DFT results

When WMoPt4 (space group Pmmm) is calculated with DFT (r2SCAN), the formation energy from the elements is -0.37 eV/atom.
We ran DFT (r2SCAN) on Cs2Hg (space group P-3m1) and found that its formation energy from the elements is -0.12 eV/atom.
When MnRh3IrGa3 (space group Fd-3m) is calculated with DFT (r2SCAN), the formation energy from the elements is -0.68 eV/atom.
We ran DFT (r2SCAN) on BaSc8As4Se6 (space group P2/m) and found that its formation energy from the elements is -1.84 eV/atom.
We ran DFT (r2SCAN) on Ca4Ta2O9 (space group P-3c1) and found that its formation energy from the elements is -3.33 eV/atom.
When Ti9In4C6 (space group P6_3/mmc) is calculated with DFT (r2SCAN), the formation energy from the elements is -0.83 eV/atom.
When BaRhAl4 (space group Pmma) is calculated with DFT (r2SCAN), the formation energy from the elements is -0.58 eV/atom.
We ran DFT (r2SCAN) on cobalt sesquioxide (space group Fddd) and found that its formation energy from the elements is -1.21 eV/atom.
When chromic oxide (space group R-3c) is calculated with DFT (r2SCAN), the formation energy from the elements is -2.44 eV/atom. Measurements on Cr2O3 (R-3c) find a formation enthalpy of -267.8 kcal/mol (298 K).
We ran DFT (r2SCAN) on Mg11CdP4N4 (space group Cm) and found that its formation energy from the elements is -0.80 eV/atom.
When Hf8N (space group Pnnm) is calculated with DFT (r2SCAN), the formation energy from the elements is -0.47 eV/atom.
When Y3Ni8Ge8 (space group I4/mmm) is calculated with DFT (r2SCAN), the formation energy from the elements is -0.56 eV/atom.